Computed values

LaLu3N4 (space group Pm-3m)
functional: DFT-LDA
remark: doubtful
modulus of rigidity (Hill average): 109.7 GPa
modulus of elasticity (Hill average): 273.1 GPa
νH: 0.245
vL (polycrystal): 5.523 km s⁻¹
S-wave velocity of the polycrystalline material: 3.211 km s⁻¹
Debye temperature ΘD from the average sound velocity: 439.6 K

Zr2S2SeTe (space group Pm)
functional: DFT-LDA
remark: doubtful: it includes the strain energy of another functional's geometry
ΔEf: -1.41 eV/atom

trigonal selenium, neutral interstitial N (N_i), 27-atom cell, chemical potentials of the pure elements
functional: PBEsol+D3
remark: doubtful: it includes the strain energy of another functional's geometry
ΔEf: 2.75 eV

3C-silicon carbide (space group F-43m, no. 216)
functional: DFT-LDA
theoretical Eg: 1.32 eV
lab value: band gap 2.2 eV (3C, 298 K)